Formula  Symmetry  Case  Theory  Remark  Result
a bilayer of PtSSe (S-Pt-Se from the bottom) in AbC AbC stacking  -  sites lettered from the bottom, anions in capitals  rev-vdW-DF2  not checked against measurements; sensitive to the choice of valence shells  distance from the top atomic plane of the lower layer to the bottom atomic plane of the upper layer 2.533 Å
insertion reaction ScBr3 + GeH2 → Sc(GeH2Br)Br2 in the gas phase  -  -  ωB97X-D3(BJ)  the bond is only partly broken in the product  Hirshfeld atomic charge q(Sc) in the product 0.40 e; Hirshfeld atomic charge q(Ge) in the product 0.17 e
Cu  Fm-3m, no. 225  ordered alloy with antimony at a site fraction x = 1/16 on the copper sublattice, charge-neutral Cu15Sb supercell (Im-3m) under uniaxial tensile stress along [110]  DFT (PBEsol)  not checked against measurements; earlier instabilities weren't tested  ideal strength in tension (first peak of the true stress vs. strain curve) 4.18 GPa; nominal tensile strain at the stress maximum 7.5 %; ideal tensile strength change (σ_alloy − σ_host)/σ_host -26.3 %
the reaction CHCCHCHO* + O* → CHCCHCO* + OH* on Rh(100)  -  -  harmonic transition-state theory on rev-vdW-DF2  this method missed its lab check on barriers  log10 of the forward rate constant in site⁻¹ s⁻¹ at 200 °C and unit coverages -0.9; log10 of the forward rate constant in site⁻¹ s⁻¹ at 300 °C and unit coverages 1.6; log10 of the forward rate constant in site⁻¹ s⁻¹ at 400 °C and unit coverages 3.3; 300 °C reverse rate constant per site at unit coverages, log10(k/s⁻¹) 0.8
H interstitial in amorphous In-W-O (In:W = 14:1)  -  structure 2, 156 atoms per cell  HSE06 + transition-state theory with r2SCAN prefactors  a learned potential made the glass; the activation energy is too high, to judge by measurements on In-Ga-Zn oxides  lg(D / cm² s⁻¹) at 100 °C for q = +1 -14.7; lg(D / cm² s⁻¹) at 200 °C for q = +1 -11.9; lg(D / cm² s⁻¹) at 300 °C for q = +1 -10.0; lg(D / cm² s⁻¹) at 400 °C for q = +1 -8.7
interstitial Cl in amorphous Ga-Zn oxide (Ga:Zn = 2:1)  -  mean over sites  DD-PBE0  a learned potential made the glass; not checked against measurements; a lower hop is often missed; one hop doesn't show how mobile it is  minimum hopping barrier Eb of Cl in charge state -1 1.32 eV
monoclinic HfO2  -  S_O–Mg_Hf center, charge +1, spin 1/2, on the O site with 3 Hf at a mean 2.08 Å, about C1 symmetry, nucleus: O with 4 Hf at 2.12 to 2.37 Å, 3.14 Å from the atom with the most spin  r2SCAN on HSE06 geometries  this charge is never the stable one  oxygen-17 quadrupole coupling constant (QCC) -1.08 MHz; Voronoi spin population of the atom 0.030 electrons
m-ZrO2  -  Nb_Zr–Ge_Zr center, charge -2, spin 1/2, about C1 symmetry, nucleus: Zr with 7 O at 2.05 to 2.28 Å, 3.42 Å from the atom with the most spin  HSE06 hybrid DFT  not checked against measurements  ⁹¹Zr quadrupole coupling constant CQ -22.9 MHz; quadrupole asymmetry parameter 0.15
amorphous HfO2 on amorphous In2O3  -  O atom (bonded to 2 In at 2.06 to 2.32 Å and 1 Hf at 2.21 Å; 2.3 Å from the defect's centre; 1.2 Å into the amorphous In2O3 from the interface) at an O vacancy with 2 N in place of 2 O beside it (charge +2; 0.6 Å into the amorphous In2O3 from the interface) in a stack  r2SCAN ΔSCF on HSE06 geometries  atoms' shifts narrowly missed their lab check; one small model of the interface; includes a wider rearrangement of the stack  O 1s core-electron binding energy shift (ΔCEBE), zeroed at the interior average of the amorphous In2O3 film without the defect 0.34 eV
amorphous In-Zn oxide (In:Zn = 1:5)  -  O atom (bonded to 1 In and 3 Zn; 2.81 Å from the defect) at interstitial H (charge -1; as H on metal; nearest metals Zn at 1.7 Å, Zn at 1.7 Å, Zn at 1.7 Å, Zn at 3.3 Å and Zn at 3.4 Å)  r2SCAN meta-GGA  not checked against measurements; a learned potential made the glass; usually not the lowest form at this charge; without the cell's charged background, about 0.2 eV higher per unit of positive charge; with the core hole its sign may differ  initial-state O 1s core-level shift (CLS) from the mean O binding energy in the defect-free film -0.07 eV; initial-state ΔBE(O 1s) vs. the same atom without the defect -0.11 eV
amorphous gallium zinc oxide with an atomic Ga:Zn ratio of 1:5  -  O atom (bonded to 1 Ga and 3 Zn; 3.00 Å from the defect) at an O vacancy holding one H (charge +1; as H on metal; the missing O was bonded to 2 Ga and 1 Zn; nearest metals Ga at 1.9 Å, Ga at 2.0 Å, Zn at 2.6 Å, Zn at 3.0 Å and Zn at 3.4 Å)  r2SCAN meta-GGA  such values missed their lab check; a learned potential made the glass; the sign means little, as η is near 1  C_Q(¹⁷O) 3.40 MHz; η (EFG) 0.97
a regular Si-O bond near the interface of SiO2 on Si0.75Ge0.25(001) strained to Si  -  0.8 Å into the amorphous SiO2 from interface 1, total charge 0, reaction: among the atoms of Si-O + HCl, a step that breaks Cl-H and forms Si-Cl and O-H  HISS  one path at one site in one model; not checked against measurements  reaction energy 1.30 eV
amorphous 5:1:6 indium-gallium-zinc oxide  -  Zn atom (bonded to 4 O; 3.93 Å from the defect) at an O vacancy holding one H (charge -1; as H on metal; the missing O was bonded to 2 In and 1 Ga; nearest metals Ga at 1.6 Å, In at 1.7 Å, In at 2.4 Å, Zn at 3.3 Å and Zn at 3.7 Å)  LAK on r2SCAN geometries  such values missed their lab check; a learned potential made the glass; it may ionize in a larger cell; metals trap two of the electrons, and in HSE06 such forms are almost never as stable as charge +1  ⁶⁷Zn NMR quadrupolar coupling parameter C_Q 26.2 MHz
clean MgO(100)  -  Ti atom (in Cl3Ti; bonded to 3 Cl, and to 2 O of the surface) of the adsorbed product of the step TiCl4 → TiCl3* + Cl*, adsorbed at a surface density of 0.71 × 10¹⁴ per cm²  r2SCAN ΔSCF on r2SCAN+rVV10 geometries  not checked against measurements; the product may have lower forms; less sure for a transition metal in a compound  ΔBE_initial(Ti 2p3/2) vs. Ti bonded to 4 Cl in TiCl4(g) -1.85 eV
the reaction SiH4* → SiH3* + H* on Si-terminated PtSi(011) (axes b < a < c) precovered with 5.7 F per nm²  -  1.58 nm² cell  harmonic transition-state theory on RPBE//rev-vdW-DF2  the surface itself rearranges; the layer rearranges into a lower form than its reference; it may split as it lands; the layer has a lower arrangement that the search missed; counts from the reactant's rearranged layer; the reactant is unbound in this method, so this means little  log10 k_fwd (s⁻¹) at 200 °C 3.2; log10 k_fwd (s⁻¹) at 300 °C 4.6; log10 k_fwd (s⁻¹) at 400 °C 5.6
gaseous (CH2SiH2)3  -  name: 1,3,5-trisilacyclohexane  G0W0@ωB97X-D3(BJ)//ωB97X-D3(BJ)  not checked against measurements  ionisation energy of occupied level 10, counted from the highest, degenerate levels grouped 22.0 eV; ionisation energy of occupied level 11, counted from the highest, degenerate levels grouped 23.1 eV